DFT results

At the HISS level, a (010) film of NaGaO2 (about 7 Å thick, with K for the outermost Na) shows an electron affinity of 1.74 eV. According to r2SCAN+rVV10, the (110) surface of MgZrNi2Bi2 in I-42d (4.4 Å film) has an electron affinity of 3.66 eV. In experiments on SnO2 (P42/mnm), the electron affinity is 4.8 eV. According to GGA-PBEsol, the (001) face of tin oxide (SnO<sub>2</sub>) in Pnma, orthorhombic (11.3 Å film) has an electron affinity of 6.68 eV. At the r²SCAN level, the (11-20) face of 3R-ScAgO<sub>2</sub> (6.4 Å film) shows an electron affinity of 2.46 eV. At the GGA-PBEsol level, the (11-20) surface of Cd2Zn2S3Se in R3m (6.0 Å film) shows an electron affinity of 3.96 eV. According to rVV10, a sheet of indium zirconium iodide (In<sub>2</sub>ZrI<sub>6</sub>) in R-3, rhombohedral (4 layers) has an electron affinity of 4.36 eV. At the r²SCAN level, the (101) face of barium lead chloride (BaPbCl<sub>4</sub>) in P4/mmm, tetragonal (8.2 Å film) shows an electron affinity of 3.28 eV. According to GGA-PBEsol, the (11-20) face of K<sub>4</sub>CdBi<sub>2</sub> intermetallic in R-3m, rhombohedral (6.1 Å film) has an electron affinity of 2.09 eV. At the HSE level, the (100) face of In<sub>2</sub>Al<sub>3</sub>P<sub>2</sub>As<sub>3</sub> in C2, monoclinic (9.1 Å film) shows an electron affinity of 3.28 eV. According to HSE, the (11-20) surface of TlPtAsO6 in P312 (10.2 Å film) has an electron affinity of 6.36 eV. At the HSEsol+SOC level, the (010) surface of LiLa2SbO6 in P21/c (11.5 Å film) shows an electron affinity of 2.69 eV. According to HSE, the (100) face of Zn<sub>2</sub>GaPN<sub>4</sub> in I-4, tetragonal (6.7 Å film) (remark: doubtful: the cell's symmetry or starting geometry may have kept it from a lower structure) has an electron affinity of 5.47 eV. According to r²SCAN, the (100) face of indium gallium phosphide (In<sub>3</sub>GaP<sub>4</sub>) in I-42m, tetragonal (14.4 Å film) has an electron affinity of 4.08 eV. At the HISS level, the (010) face of barium bismuth niobium oxide (Ba<sub>2</sub>BiNbO<sub>6</sub>) in C2/m, monoclinic (9.0 Å film) shows an electron affinity of 3.15 eV. At the r²SCAN level, the (001) face of Ca<sub>2</sub>NF in Fd-3m, cubic (4.9 Å film) shows an electron affinity of 1.47 eV. According to DFT-LDA, a sheet of alpha-ZrNCl in Pmmn (1 layer) has an electron affinity of 4.94 eV. At the r²SCAN level, the (100) surface of BeAg2SnTe4 in I-42m (15.1 Å film) shows an electron affinity of 4.52 eV. According to HISS, the (010) face of cesium strontium tin selenide (Cs<sub>2</sub>SrSn<sub>2</sub>Se<sub>4</sub>) in C2/m, monoclinic (6.3 Å film) (remark: doubtful: the cells may differ in a second way, such as a distortion that only some of them made, so their differences needn't come from the stated change) has an electron affinity of 2.42 eV. At the HSE level, the (100) surface of Al2BP3 in Imm2 (3.6 Å film) shows an electron affinity of 3.65 eV. At the r²SCAN level, the (100) face of Sn<sub>2</sub>Ge<sub>3</sub>SeTe<sub>4</sub> in Imm2, orthorhombic (4.2 Å film) shows an electron affinity of 4.06 eV. At the r2SCAN+rVV10 level, a sheet of YHBrI in P6<sub>3</sub>mc, hexagonal (4 layers) (remark: doubtful) shows an electron affinity of 2.55 eV. According to GGA-PBEsol, the (110) face of cotunnite (PbCl<sub>2</sub>) (7.2 Å film) has an electron affinity of 3.23 eV. According to BEEF-vdW, a sheet of YBiO<sub>2</sub>I<sub>2</sub> in P4mm, tetragonal (1 layer) (remark: doubtful) has an electron affinity of 4.62 eV. At the r2SCAN-L level, the (11-20) face of strontium nickel fluoride (SrNiF<sub>6</sub>) in R-3m, rhombohedral (10.7 Å film) shows an electron affinity of 7.42 eV.